Computed values

Cs4TlCl5 (I4), (110) surface, 7.6 Å film by LDA → VBM depth below vacuum 5.28 eV
OZnZr$_{3}$ (No. 63) by HSE06 → N(E) within ~0.4 eV of E$_{F}$ 0.455 states/eV per atom